Simulation summary

| Formula | Symmetry | Functional | Result |
|---|---|---|---|
| CsRbTlSb | Imm2 | r2SCAN+rVV10 | quadrupole coupling size (Sb) 7.01 MHz; highest NQR line (Sb) 1.93 MHz |
| monoclinic Fe$_6$Zn$_2$Al | C2/m | r2SCAN | quadrupole coupling size (Al) 5.41 MHz; highest NQR line (Al) 1.62 MHz |
| Hf4NiPt | I422 | r2SCAN | quadrupole coupling size (Ni) 2.69 MHz; highest NQR line (Ni) 1.34 MHz |
| monoclinic NaGeTaO$_5$ | C2/c | r2SCAN | quadrupole coupling size (Ge) 9.07 MHz; highest NQR line (Ge) 1.44 MHz; field gradient Vzz (Ta) -19.3 ×10²¹ V/m²; field gradient's asymmetry (Ta) 0.60; quadrupole coupling size (Ta) 1480 MHz; highest NQR line (Ta) 305 MHz |
| SrZnNi2F8 | Cmmm | r2SCAN+U | quadrupole coupling size (Zn) 10.3 MHz; highest NQR line (Zn) 2.88 MHz; field gradient Vzz (Ni) -3.50 ×10²¹ V/m²; field gradient's asymmetry (Ni) 0.12; quadrupole coupling size (Ni) 13.7 MHz; highest NQR line (Ni) 6.88 MHz |
| ζ-Mn$_2$N | - | r2SCAN | quadrupole coupling size (N) 0.394 MHz; highest NQR line (N) 0.339 MHz |
| MgTiNb | P4/nmm | r2SCAN | quadrupole coupling size (Ti) 8.28 MHz; highest NQR line (Ti) 1.77 MHz; field gradient Vzz (Nb) 4.58 ×10²¹ V/m²; field gradient's asymmetry (Nb) 0.00; quadrupole coupling size (Nb) 35.5 MHz; highest NQR line (Nb) 5.91 MHz |
| monoclinic Y$_2$GaAl | P2$_1$/m | r2SCAN | quadrupole coupling size (Al) 3.96 MHz; highest NQR line (Al) 1.13 MHz |
| monoclinic InGa$_3$Al | C2/m | r2SCAN | quadrupole coupling size (Al) 4.78 MHz; highest NQR line (Al) 1.43 MHz |
| monoclinic Ba$_2$BiAmO$_6$ | C2/m | r2SCAN | quadrupole coupling size (Bi) 30.1 MHz; highest NQR line (Bi) 5.01 MHz |
| triclinic MgGa$_2$VO$_6$ | P1 | r2SCAN+U | quadrupole coupling size (V) 7.83 MHz; highest NQR line (V) 1.67 MHz |
| trigonal BiGaV$_2$O$_8$ | P-3m1 | r2SCAN | quadrupole coupling size (Ga) 8.94 MHz; highest NQR line (Ga) 4.47 MHz; field gradient Vzz (V) 1.70 ×10²¹ V/m²; field gradient's asymmetry (V) 0.00; quadrupole coupling size (V) 2.14 MHz; highest NQR line (V) 0.458 MHz |
| orthorhombic LiH$_2$SeI | Pmma | r2SCAN+rVV10 | quadrupole coupling size (I) 82.7 MHz; highest NQR line (I) 23.8 MHz |
| orthorhombic Cs$_2$VF$_6$ | Immm | r2SCAN+U | quadrupole coupling size (V) 14.1 MHz; highest NQR line (V) 3.01 MHz |
| NaDy(SO4)2·H2O | P3121 | r2SCAN | quadrupole coupling size (H) 0.290 MHz; highest NQR line (H) 0.226 MHz; field gradient Vzz (S) -0.43 ×10²¹ V/m²; field gradient's asymmetry (S) 0.80; quadrupole coupling size (S) 0.724 MHz; highest NQR line (S) 0.399 MHz |
| trigonal CsTlMoBr$_6$ | P-31c | r2SCAN+U+rVV10 | quadrupole coupling size (Br) 170 MHz; highest NQR line (Br) 90.8 MHz |
| tetragonal Sr$_2$NiMoO$_6$ | - | r2SCAN+U | quadrupole coupling size (Ni) 2.37 MHz; highest NQR line (Ni) 1.19 MHz; field gradient Vzz (Mo) 1.26 ×10²¹ V/m²; field gradient's asymmetry (Mo) 0.11; quadrupole coupling size (Mo) 0.670 MHz; highest NQR line (Mo) 0.201 MHz |
| Mg2Pd4CuSb | R-3m | r2SCAN | quadrupole coupling size (Cu) 3.90 MHz; highest NQR line (Cu) 1.95 MHz |
| monoclinic NiCuZn$_4$ | C2/m | r2SCAN | quadrupole coupling size (Cu) 7.61 MHz; highest NQR line (Cu) 3.81 MHz |
| monoclinic Ba$_2$CrPaS$_6$ | P2$_1$/c | r2SCAN | quadrupole coupling size (Cr) 0.246 MHz; highest NQR line (Cr) 0.141 MHz |
| orthorhombic MgCr$_2$V$_2$S$_8$ | Imm2 | r2SCAN | quadrupole coupling size (Cr) 3.63 MHz; highest NQR line (Cr) 1.84 MHz; field gradient Vzz (V) -4.04 ×10²¹ V/m²; field gradient's asymmetry (V) 0.68; quadrupole coupling size (V) 5.08 MHz; highest NQR line (V) 1.04 MHz |
| rhombohedral LaAl$_3$Ge$_3$ | R-3 | r2SCAN | quadrupole coupling size (Al) 0.967 MHz; highest NQR line (Al) 0.266 MHz; field gradient Vzz (Ge) 4.50 ×10²¹ V/m²; field gradient's asymmetry (Ge) 0.79; quadrupole coupling size (Ge) 21.3 MHz; highest NQR line (Ge) 3.37 MHz |
| orthorhombic MnGa$_2$WO$_8$ | Cmmm | r2SCAN+U | quadrupole coupling size (Ga) 33.7 MHz; highest NQR line (Ga) 17.0 MHz; field gradient Vzz (W) 21.3 ×10²¹ V/m²; field gradient's asymmetry (W) 0.12 |
| tetragonal ZnCoON | P4/nmm | r2SCAN | quadrupole coupling size (Co) 135 MHz; highest NQR line (Co) 28.8 MHz; field gradient Vzz (O) -2.37 ×10²¹ V/m²; field gradient's asymmetry (O) 0.22; quadrupole coupling size (O) 1.47 MHz; highest NQR line (O) 0.436 MHz |